{"formula": "ordered K0.6Li0.4I", "sg": "Imm2, no. 44", "xc": "MACE-MPA-0 (machine-learned potential)", "formation energy [eV/atom]": -1.5}
{"formula": "SbP3O4F4", "sg": "P1, no. 1", "xc": "rVV10", "formation energy [eV/atom]": -1.9}
{"formula": "NbZr3Ga2", "sg": "Fmm2, no. 42", "xc": "HSE06 hybrid DFT", "remark": "doubtful: it includes the strain energy of another functional's geometry", "formation energy [eV/atom]": -0.5}
{"formula": "ordered Mo0.75W0.25N", "sg": "P-6m2, no. 187", "xc": "DFT (PBEsol)", "formation energy [eV/atom]": -0.5}
{"formula": "Hg2GeSiSb4", "sg": "I-4, no. 82", "xc": "mBEEF", "formation energy [eV/atom]": 0.0}
{"formula": "Mg2Zn4Se3S2Te", "sg": "P1, no. 1", "xc": "DFT (PBEsol)", "formation energy [eV/atom]": -0.8}
{"formula": "IrPtAl2", "sg": "Pmmm, no. 47", "xc": "HSE06 hybrid DFT", "formation energy [eV/atom]": -1.1}
{"formula": "Ti5CN4", "sg": "P-6m2, no. 187", "xc": "DFT (PBEsol)", "formation energy [eV/atom]": -1.3}